| Formula | Case | Theory | Remark | Energy referenced to the polar Pca21 film [meV per formula unit] |
|---|---|---|---|---|
| gadolinium-doped ZrO2, monoclinic P21/c polymorph, 6.25% cation-site substitution, 1.56% of O sites vacant as compensation | epitaxial constraint: polar phase (001), biaxial strain +2%, orientation of lowest energy for this phase, 1 SQS, Zr30Gd2O63 | r2SCAN+rVV10 | not checked against measurements | -54.1 |
| monoclinic (P21/c) Hf0.5Zr0.5O2 with Sc on 6.25% of the cation sites and compensating vacancies on 1.56% of the O sites | clamped to the polar phase's (001) plane at -2% biaxial strain, in its own lowest orientation, one quasi-random Hf15Zr15Sc2O63 cell | DFT (PBEsol) | not checked against measurements | -42.9 |
| polar orthorhombic (Pca21) Hf0.5Zr0.5O2 with Mg on 3.12% of the cation sites and compensating vacancies on 1.56% of the O sites | epitaxial constraint: polar phase (001), biaxial strain -3%, orientation of lowest energy for this phase, 1 SQS, Zr16Hf15MgO63 | HSE06 on r2SCAN+rVV10 geometries | not checked against measurements | -63.6 |
| polar orthorhombic (Pca21) ZrO2 with Sr on 3.12% of the cation sites and compensating vacancies on 1.56% of the O sites | epitaxial constraint: polar phase (001), biaxial strain -1%, orientation of lowest energy for this phase, 1 SQS, Zr31SrO63 | HSE06 on r2SCAN+rVV10 geometries | not checked against measurements | 0.0 |
| Si-doped Pbcn HfO2 (6.25 cat.% Si) | epitaxial constraint: polar phase (111), biaxial strain +1%, orientation of lowest energy for this phase, 1 SQS, Hf30Si2O64 | HSE06 on r2SCAN+rVV10 geometries | not checked against measurements | -8.1 |
| lanthanum-doped Hf0.5Zr0.5O2, monoclinic P21/c polymorph, 6.25% cation-site substitution, 1.56% of O sites vacant as compensation | epitaxial constraint: polar phase (001), biaxial strain +3%, orientation of lowest energy for this phase, 1 SQS, Hf15Zr15La2O63 | HSE06 on r2SCAN+rVV10 geometries | not checked against measurements | -90.1 |
| polar orthorhombic (Pca21) HfO2 | lattice-matched to the polar phase's (001) plane under 0% biaxial strain, in its own preferred orientation by energy | r2SCAN+rVV10 | not checked against measurements | 0.0 |
| ZrO2 in the antipolar orthorhombic phase, space group Pbca (No. 61) | lattice-matched to the polar phase's (001) plane under -1% biaxial strain, in its own preferred orientation by energy | DFT (PBEsol) | not checked against measurements | -16.2 |
| vacancy-compensated Ba-doped HfO2 in the antipolar Pbca structure, 3.12% Ba on cation sites, 1.56% V_O on O sites | epitaxial constraint: polar phase (001), biaxial strain +3%, orientation of lowest energy for this phase, 1 SQS, Hf31BaO63 | r2SCAN+rVV10 | not checked against measurements | -41.2 |
| vacancy-compensated Ga-doped Hf0.5Zr0.5O2 in the antipolar Pbca structure, 6.25% Ga on cation sites, 1.56% V_O on O sites | epitaxial constraint: polar phase (001), biaxial strain +2%, orientation of lowest energy for this phase, 1 SQS, Hf15Zr15Ga2O63 | HSE06 on r2SCAN+rVV10 geometries | not checked against measurements | 7.2 |
| P21/c monoclinic phase of ZrO2 with Si dopants occupying 6.25% of cation sites | epitaxial constraint: polar phase (001), biaxial strain -2%, orientation of lowest energy for this phase, 1 SQS, Zr30Si2O64 | DFT (PBEsol) | not checked against measurements; the monoclinic phase is strongly distorted | -28.3 |
| Ti-alloyed polar Pca2₁ HfO2 with Ti on 6.25% of cation sites | epitaxial constraint: polar phase (111), biaxial strain +3%, orientation of lowest energy for this phase, 1 SQS, Hf30Ti2O64 | DFT (LDA) | not checked against measurements | 0.0 |
| t-Hf0.5Zr0.5O2 (P42/nmc) | epitaxial constraint: polar phase (001), biaxial strain -2%, orientation of lowest energy for this phase, 1 SQS, Hf16Zr16O64 | r2SCAN+rVV10 | this method missed its lab check | 46.1 |
| vacancy-compensated Gd-doped Hf0.5Zr0.5O2 in the antipolar Pbca structure, 6.25% Gd on cation sites, 1.56% V_O on O sites | epitaxial constraint: polar phase (001), biaxial strain +3%, orientation of lowest energy for this phase, 1 SQS, Hf15Zr15Gd2O63 | r2SCAN+rVV10 | not checked against measurements | -26.3 |
| vacancy-compensated Ca-doped Hf0.5Zr0.5O2 in the antipolar Pbca structure, 3.12% Ca on cation sites, 1.56% V_O on O sites | epitaxial constraint: polar phase (111), biaxial strain -1%, orientation of lowest energy for this phase, 1 SQS, Zr16Hf15CaO63 | DFT (PBEsol) | not checked against measurements | -14.9 |
| tetragonal (P42/nmc) Hf0.5Zr0.5O2 with Si on 6.25% of the cation sites | clamped to the polar phase's (001) plane at -2% biaxial strain, in its own lowest orientation, one quasi-random Hf15Zr15Si2O64 cell | DFT (LDA) | the same calculation in r2SCAN+rVV10 missed its lab check; the tetragonal cell is distorted, and is tetragonal only on average | -40.9 |